Task: estimate the PBE result for Mg3Y2As4 (P-43m, No. 215) (-0.75% equibiaxial strain in (001)).
Answer: electron effective mass 0.44 electron masses

Task: estimate the PBEsol result for a sheet of InGaSSe (-0.5% biaxial strain in its plane).
Answer: electron effective mass 0.20 electron masses

Task: estimate the RPBE result for W4Se5Te3 (P3m1, No. 156).
Answer: electron effective mass 0.47 electron masses

Q: What does PBE give for CaZn2O3 (P3m1, No. 156)?
A: The electron effective mass is 0.25 electron masses.

Task: estimate the PBEsol result for Pb2HfTiO6 (Fm-3m, No. 225) (remark: doubtful).
Answer: electron effective mass 0.76 electron masses

Task: estimate the PBE result for Ga6AlInP8 (Pm, No. 6) (+1.6% [010] uniaxial strain).
Answer: electron effective mass 0.12 electron masses

Q: What does PBEsol give for In2GaAl2N5 (R3m)?
A: The electron effective mass is 0.12 electron masses.

Task: estimate the PBE result for SnSiGe2O8 (C2/c, No. 15).
Answer: electron effective mass 0.24 electron masses